Simulation summary

Task: estimate the DFT (r2SCAN) result for strontium gallium silicide (Sr2Ga3Si) [P-6m2, No. 187].
Answer: calculated band gap 0.00 eV

Q: What does Meep, on r2SCAN+rVV10 with the gap of HSE06 give for InSbSe [Pm]?
A: The wire-grid extinction ratio at 193 nm is 19.2 dB and the wire-grid transmittance at 193 nm is 30 %.

Task: estimate the Boltzmann equation in r2SCAN+rVV10, with Be's mass set to 112.4 result for MgBe2Te3 [Cmc21] (temperature: 300, mass of: Be, mass: 112.4).
Answer: mean lattice thermal conductivity at 300 K by the Boltzmann equation in r2SCAN, with one element's mass changed 9.31 W/(m K), lattice thermal conductivity in its best direction at 300 K by the Boltzmann equation in r2SCAN, with one element's mass changed 9.98 W/(m K), lattice thermal conductivity in its worst direction at 300 K by the Boltzmann equation in r2SCAN, with one element's mass changed 8.60 W/(m K), ratio of the best direction's lattice thermal conductivity to the worst's at 300 K by the Boltzmann equation in r2SCAN, with one element's mass changed 1.16, mean lattice thermal conductivity with one isotope of each element at 300 K by the Boltzmann equation in r2SCAN, with one element's mass changed 9.52 W/(m K) and mean width of the phonons, as a share of their frequency, at 300 K by the Boltzmann equation in r2SCAN, with one element's mass changed 0.60 %

Q: What does r2SCAN+rVV10 give for BaAg4Se3 [Cmcm]?
A: The bulk modulus is 53 GPa.

Q: What does r2SCAN+U give for calcium vanadium oxide (Ca2VO3) [C2/m, No. 12]?
A: The energy of formation is -2.89 eV per atom.

Q: What does rev-vdW-DF2 give for lanthanum carbide (La2C) [P4/mmm, No. 123] (without spin polarization)?
A: The energy of formation is 0.03 eV per atom.

Q: What does DFT (r2SCAN) give for Sr2ZrO4 [P42/ncm]?
A: The Debye mean of the sound speeds is 3.79 km/s, the highest sound speed in any direction is 6.76 km/s, the lowest sound speed in any direction is 2.92 km/s, the acoustic impedance of a polycrystal is 32.1 MRayl and the least lattice thermal conductivity at 300 K by Cahill's model is 1.01 W/(m K).

Task: estimate the DFT (r2SCAN) result for Al2As2O7Sr [R-3c, No. 167].
Answer: density 3.64 g/cm³, energy above competing phases -3 meV/atom and cohesive energy 5.41 eV/atom

Task: estimate the r2SCAN+rVV10 result for K2ZrTe3 [P21/c].
Answer: calculated band gap 0.46 eV

Q: What does DFT (r2SCAN) give for CoOs3 [Pm-3m]?
A: The volume is 13.1 Å³ per atom.

Task: estimate the DFT (r2SCAN) result for the CrO7P2(001) surface [P21, No. 4].
Answer: ionization potential 8.93 eV

Task: estimate the r2SCAN+U result for β-O4TeV [P21/c, No. 14] (remark: the magnetic order is undecided).
Answer: largest atomic moment 0.70 μB, magnetisation 0.14 T and lead of parallel spins over the best other order 0.0 meV per magnetic atom

Q: What does r2SCAN+rVV10 give for the hexagonal gallium(II) sulfide(0001) surface?
A: The surface energy is 0.13 J/m².

Task: estimate the DFT (r2SCAN) result for ThPd5Ag2 intermetallic [I4/mmm, No. 139].
Answer: shear modulus 47 GPa and Young's modulus 127 GPa

Task: estimate the r2SCAN+rVV10 result for SrHF3 [Pnma].
Answer: energy of formation -3.29 eV per atom

Q: What does DFT (r2SCAN) give for a (20-21) slab of Sc3Pt2In3 intermetallic [P-62m, No. 189]?
A: The surface energy is 1.27 J/m².